Computed values

According to DFT (r2SCAN), Cd substituting for Ga (next to 6 Co and 2 Fe) in FeCo5Ga6 [C2/m] (1 in 12) has a cell parameter a of 7.023 Å, a b of 12.15 Å, a length of lattice vector c of 4.054 Å, an average of the 8 shortest interatomic distances from the doping site of 2.579 Å and a per-atom volume change ΔV/V_0 of 2.271 %. According to r²SCAN+D3(BJ), a S dopant on a Se site (next to 2 Ti and 1 Zr) in monoclinic ZrTiSe4 [P2/m] (1 in 16) has a cell parameter a of 6.077 Å, a b of 3.660 Å, a length of lattice vector c of 6.346 Å, an average of the 3 shortest interatomic distances from the doping site of 2.475 Å and a per-atom volume change ΔV/V_0 of -0.651 %. According to DFT (r2SCAN), an Ag dopant on a Pd site (site 1 of 2) in D022 NbPd3 (1 in 27) has a cell parameter a of 3.911 Å, a length of lattice vector c of 8.014 Å, an average of the 12 shortest interatomic distances from the doping site of 2.810 Å and a per-atom volume change ΔV/V_0 of 0.394 %. According to DFT (r2SCAN), tetragonal CaCuSn [P4/nmm] has a cell parameter a of 4.489 Å, a length of lattice vector c of 6.911 Å, a calculated density of 5.303 g cm⁻³, a mean nearest-neighbour (NN) spacing of 2.808 Å and a minimum distance between any two atoms of 2.662 Å. According to DFT (r2SCAN), a Ge dopant on an Al site in tetragonal Sc9ZrAl2 [P4/mmm] (1 in 4) has a cell parameter a of 4.444 Å, a length of lattice vector c of 13.61 Å, an average of the 12 shortest interatomic distances from the doping site of 3.136 Å and a per-atom volume change ΔV/V_0 of -0.918 %. At the DFT (r2SCAN) level, an Al dopant on a Co site in trigonal ScCo2ZnGe2 [P-3m1] (1 in 12) shows a cell parameter a of 3.995 Å, a length of lattice vector c of 6.294 Å, an average of the 7 shortest interatomic distances from the doping site of 2.566 Å and a per-atom volume change ΔV/V_0 of 1.451 %. According to hybrid DFT (HSE06), tetragonal Ga2S2Te [I4_1md] has a cell parameter a of 7.162 Å and a length of lattice vector c of 10.28 Å. According to DFT (r2SCAN), hexagonal Au2Bi3 [P6_3/mmc] has a cell parameter a of 4.838 Å and a length of lattice vector c of 13.54 Å. At the DFT (r2SCAN) level, Ta substituting for W in D019 WIr3 [P63/mmc] (16.7% Ta) shows a cell parameter a of 5.525 Å, a length of lattice vector c of 4.413 Å, an average of the 12 shortest interatomic distances from the doping site of 2.758 Å and a per-atom volume change ΔV/V_0 of 0.383 %. At the DFT (r2SCAN) level, a Cu dopant on a Ni site in orthorhombic CaNi2O5 [Cmcm] (25% Cu) (remark: not the ground state) shows a cell parameter a of 3.819 Å, a b of 12.02 Å, a length of lattice vector c of 10.55 Å, an average of the 5 shortest interatomic distances from the doping site of 1.992 Å and a per-atom volume change ΔV/V_0 of 3.084 %. At the hybrid DFT (HSE06) level, a Bi dopant on an As site in orthorhombic CdSiPAs [I2_12_12_1] (6.25% Bi) shows a cell parameter a of 5.773 Å, a b of 5.868 Å, a length of lattice vector c of 10.77 Å, an average of the 4 shortest interatomic distances from the doping site of 2.699 Å and a per-atom volume change ΔV/V_0 of 1.021 %. According to DFT (r2SCAN), hexagonal Mn10Ge3Si3 [P-62m] has a cell parameter a of 7.062 Å and a length of lattice vector c of 4.911 Å. According to r²SCAN+D3(BJ), monoclinic MgSn3Zn2O6 [Cm] has a cell parameter a of 13.99 Å, a b of 5.363 Å and a length of lattice vector c of 5.207 Å. At the DFT-PBEsol level, a thin film exposing the (100) face of SrIn2Bi (about 10 Å thick (on the ordered crystal's own axes)) shows a cell parameter a of 6.636 Å, a b of 7.582 Å, a mean nearest-neighbour (NN) spacing of 3.160 Å and a distance between the outermost atomic planes of 7.482 Å. At the DFT (r2SCAN) level, tetragonal Ti2CrGa2 [P4/mbm] shows a cell parameter a of 6.693 Å, a length of lattice vector c of 3.556 Å, a calculated density of 5.988 g cm⁻³, a mean nearest-neighbour (NN) spacing of 2.560 Å and an average bond length from Cr to its 4 closest atoms of 2.615 Å. At the DFT (r2SCAN) level, hexagonal Th5Pb4 [P6_3/mcm] shows a cell parameter a of 9.828 Å and a length of lattice vector c of 6.652 Å. At the DFT (r2SCAN) level, rhombohedral V3N2 [R-3c] shows a cell parameter a of 4.859 Å, a length of lattice vector c of 14.25 Å, a calculated density of 6.182 g cm⁻³, a mean nearest-neighbour (NN) spacing of 1.963 Å and a minimum distance between any two atoms of 1.963 Å. According to DFT (r2SCAN), F substituting for S in Cu3AsS4 [P-43m] (1 in 16) has a cell parameter a of 5.239 Å, an average of the 4 shortest interatomic distances from the doping site of 2.334 Å and a per-atom volume change ΔV/V_0 of -1.262 %. At the HSE06+D3 level, monoclinic In2Se5 [Cc] shows a cell parameter a of 4.110 Å, a b of 15.73 Å, a length of lattice vector c of 12.49 Å, a calculated density of 5.157 g cm⁻³, a mean nearest-neighbour (NN) spacing of 2.487 Å and an angle β between the conventional lattice vectors a and c of 95.21 degrees. According to DFT (r2SCAN), Sc3SiSe2 [C2/c] has a cell parameter a of 6.745 Å, a b of 11.59 Å and a length of lattice vector c of 6.686 Å. At the DFT (r2SCAN) level, rhombohedral CrGa2AlO6 [R3] shows a cell parameter a of 4.932 Å and a length of lattice vector c of 13.35 Å. At the DFT (r2SCAN) level, a F dopant on an O site in rhombohedral CdPbO3 [R-3] (1 in 18) shows a cell parameter a of 5.726 Å, a length of lattice vector c of 15.05 Å, an average of the 4 shortest interatomic distances from the doping site of 2.428 Å and a per-atom volume change ΔV/V_0 of 1.590 %. At the r²SCAN+D3(BJ) level, trigonal HfZrTa2Te8 [P-3m1] shows a cell parameter a of 3.827 Å and a length of lattice vector c of 27.22 Å. According to DFT (r2SCAN), tetragonal FeBiO4 [I4_1md] has a cell parameter a of 6.882 Å and a length of lattice vector c of 6.240 Å.